DFT results

formula & space group & system & theory & remark & result \\
\hline
B2 TiRu & - & -0.5% uniaxial strain along [111] & SCAN+rVV10 & - & reflectance at 589 nm 59.02 %; refractive index at 589 nm 5.864; extinction coefficient at 589 nm 3.183; refractive index at 193 nm 0.896; extinction coefficient at 193 nm 2.942 \\
CaIrNi & Imma & - & GGA-PBEsol & - & reflectance at 589 nm 65.72 %; refractive index at 589 nm 2.398; extinction coefficient at 589 nm 4.054; refractive index at 193 nm 1.361; extinction coefficient at 193 nm 1.798 \\
VPt intermetallic & No. 221 & on the lattice of TiPt & GGA-PBEsol & doubtful: two programs disagree under PBEsol & reflectance at 589 nm 51.13 %; refractive index at 589 nm 1.620; refractive index at 193 nm 1.549; extinction coefficient at 193 nm 2.100 \\
yttrium indium copper telluride (YInCu2Te4) & No. 10 & - & GGA-PBEsol & - & reflectance at 589 nm 42.95 %; refractive index at 589 nm 4.108; extinction coefficient at 589 nm 1.646; refractive index at 193 nm 1.324; extinction coefficient at 193 nm 2.082 \\